Mo(CO)₆ on Si₀.₅Ge₀.₅(100)-(2×1):Cl, one Cl on every dimer atom (molecular adsorbate, areal density 0.82 nm⁻²) was studied in r2SCAN+rVV10 (remark: one random arrangement of the alloy), where its shortest nonbonded distance from adsorbate O to surface Ge equals 3.29 Å and its largest change in Mo-C bond length on adsorption equals -0.014 Å.
Within r2SCAN+rVV10, acetylacetone (enol) adsorbed on Ge(100)-(2×1), with one H on each dimer atom (molecular adsorbate, areal density 0.78 nm⁻²) is found to have a shortest nonbonded distance from adsorbate O to surface Ge of 3.28 Å and a largest change in O-H bond length on adsorption of -0.016 Å.